Computed values

Crystal, Case, Theory, Remark, Result
H_i in a-In-Zn-O (In:Zn = 1:3), "mean over 3 sites with 3 Zn around the site, Fermi level at the conduction band minimum, against ½H2", hybrid DFT (HSE06), "a learned potential made the glass; not checked against measurements; some of its traps are shallow in r2SCAN, and may ionise in a larger cell", E_form at charge -1 (only hydride sites included at charge -1) 1.46 eV
OH adsorbed on (100)-oriented CoSi with Co/Si termination after predeposition of 15.4 Si atoms/nm², periodic surface cell of 1.17 square nanometres, RPBE//rev-vdW-DF2, the same calculation in rev-vdW-DF2 missed its lab check on clean surfaces; the surface itself rearranges, "formation energy referenced to gas-phase H₂O and H₂ -0.99 eV; E_ads − E_ads(clean surface), positive if weaker -0.45 eV"